Calculated properties

With DFT-PBE, we obtain for Sc3Y2N5 (space group C2/m) a shortest distance from Y to its first shell of neighbours of 2.346 Å and a longest distance from Y to its first shell of neighbours of 2.452 Å.

Calculations on Sc5InYN7 (space group Cm) with DFT-PBEsol yield a shortest distance from Y to its first shell of neighbours of 2.335 Å and a longest distance from Y to its first shell of neighbours of 2.359 Å.

Calculations on Mn2YO4 (space group C2/c) with DFT-PBE (remark: not the ground state) yield a shortest distance from Y to its first shell of neighbours of 2.234 Å and a longest distance from Y to its first shell of neighbours of 2.281 Å.

With DFT-PBEsol, we obtain for Y2Tl2S3O (space group Pm) a shortest distance from Y to its first shell of neighbours of 2.173 Å and a longest distance from Y to its first shell of neighbours of 2.236 Å.

Calculations on LaYAl2O6 (space group R32) (+2.4% uniaxial strain along [11-20]) with DFT-r2SCAN (remark: doubtful: the cells may differ in a second way, such as a distortion that only some of them made, so their differences needn't come from the stated change) yield a shortest distance from Y to its first shell of neighbours of 2.307 Å and a longest distance from Y to its first shell of neighbours of 2.334 Å.

Calculations on InYN2 (space group Cm) with DFT-PBEsol yield a shortest distance from Y to its first shell of neighbours of 2.350 Å and a longest distance from Y to its first shell of neighbours of 2.442 Å.

With DFT-PBEsol, we obtain for In2Sc2YN5 (space group Cm) a shortest distance from Y to its first shell of neighbours of 2.331 Å and a longest distance from Y to its first shell of neighbours of 2.377 Å.

Calculations on LuYSi2O7 (space group C2/m) with DFT-r2SCAN yield a shortest distance from Y to its first shell of neighbours of 2.241 Å and a longest distance from Y to its first shell of neighbours of 2.334 Å.

With DFT-PBEsol, we obtain for YLaO3 (space group P3m1) (-3.6% biaxial strain in the (0001) plane) (remark: doubtful) a shortest distance from Y to its first shell of neighbours of 2.164 Å and a longest distance from Y to its first shell of neighbours of 2.260 Å.